Calculated properties

We ran r2SCAN on TiFe (Pm-3m) (+3.6% biaxial strain in the (001) plane, other dimensions held) and found that its lowest optical-branch frequency at the BZ center (negative for an imaginary mode) is 221.6 cm⁻¹.
When PtSSe (P3m1, trigonal) (P3m1 configuration, 20% heteroatomic pairs) is calculated with LDA, the density of states N(E) averaged over approximately EF ± 0.4 eV is 0.216 states/eV per atom.
We ran PBE on rutile zinc fluoride (P4_2/mnm, tetragonal) and found that its lowest optical-branch frequency at the BZ center (negative for an imaginary mode) is 71.31 cm⁻¹, its mean high-frequency relative permittivity is 2.567 and its orientationally averaged refractive index in the long-wavelength limit is 1.602. In experiments on it, the refractive index is 1.497 (rutile, single crystal).
When Pb2SeTe (R-3m) is calculated with PBEsol (remark: without LO-TO splitting), the top zone-centre optical mode is 123 cm⁻¹.